Calculations on HgZn3BeTe5 [P1] with DFT (LDA) (remark: doubtful: it includes the strain energy of another functional's geometry) yield an energy of mixing from BeZn4Te5 and BeHg4Te5 in the I-4 structure of 2.495 meV/atom.
With WC, we obtain for Mg2ZnAs2 [P3m1] a computed widest gap near the Fermi level of 0.486 eV and a computed gap between filled and empty levels of 0.486 eV.
With HISS, we obtain for Ag2CaLi2As2(10-11) surface [R-3m] (3.7 Å thick) (remark: doubtful) an electron affinity of 3.16 eV.
With rVV10, we obtain for Nb substituting for W (Nb_W) (site 2 of 2) in VMoW2Se8 [Pmm2] (1 out of 4) a substitution energy of -0.91 eV.
With DFT-PBEsol, we obtain for Ti substituting for Mn (Ti_Mn) in CuMnZr2 [P4/mmm] (1 out of 8) a density of states within about 0.4 eV of the Fermi level of 0.974 states/eV per atom, a spin polarisation near the Fermi level of 0.81 %, a net spin moment of the cell of 1.162 μB and a largest spin moment on one atom of 0.638 μB.
Calculations on Cu4ScCa3 [P4/mmm] with DFT (r2SCAN) yield a density of states within about 0.4 eV of the Fermi level of 0.689 states/eV per atom.
With r2SCAN+SOC, we obtain for Cu2Os2LaC [P4/mmm] a density of states within about 0.4 eV of the Fermi level of 0.624 states/eV per atom.
With r2SCAN+D3(BJ), we obtain for Na substituting for Mo (Na_Mo) in molybdenite (MoS2) [P63/mmc] (1 out of 18) (remark: doubtful: the moment doesn't fit the electron count, so bands are partly filled on this k-mesh) a net spin moment of the cell of 1.13 μB and a largest spin moment on one atom of 0.145 μB.
With HSE12s, we obtain for Zn2Fr2Te3(010) surface [C2/m] (6.7 Å thick) (remark: doubtful: the cell's symmetry or starting geometry may have kept it from a lower structure) a computed band gap of 2.09 eV.
Calculations on Zr2Co2Cu [P4/mbm] with DFT (r2SCAN) yield a formation energy of -0.11 eV per atom.
Calculations on Rh3MnSc2 [P-3m1] with DFT-PBEsol yield a density of states within about 0.2 eV of the Fermi level of 0.291 states/eV per atom, a spin polarisation near the Fermi level of 22.98 %, a shear modulus (Hill average) of 70.53 GPa, a Young's modulus (Hill average) of 185.2 GPa, an elastic constant C11 of 263.1 GPa and an elastic constant C12 of 121.3 GPa.
Calculations on B substituting for Zn in a sheet of ZnMoO4 (1 in 6) with hybrid DFT (HSE06) yield a computed widest gap near the Fermi level of 2.743 eV, a computed gap between filled and empty levels of 1.348 eV, a net spin moment of the cell of 1 μB and a largest spin moment on one atom of 0.502 μB.
With hybrid DFT (HSE06), we obtain for chalcopyrite BeGeN2 a lattice constant a of 4.166 Å, a lattice constant c of 8.417 Å, a density of 4.985 g/cm³, a mean distance to the nearest neighbour of 1.790 Å and a shortest distance between two atoms of 1.769 Å.
With optB88-vdW, we obtain for Y substituting for W (Y_W) in Al5W [P6322] (1 out of 8) a density of states within about 0.4 eV of the Fermi level of 0.267 states/eV per atom.
With DFT-PBEsol, we obtain for Sn substituting for Si (Sn_Si) in Al3MnSc3Si2 [P31m] (1 out of 6) (remark: not the ground state) a density of states within about 0.4 eV of the Fermi level of 0.540 states/eV per atom, a spin polarisation near the Fermi level of -44.93 %, a net spin moment of the cell of 4.106 μB and a largest spin moment on one atom of 1.653 μB.
With EV93, we obtain for Hg2MgSe3(100) surface [Imm2] (10.8 Å thick) an electron affinity of 3.99 eV.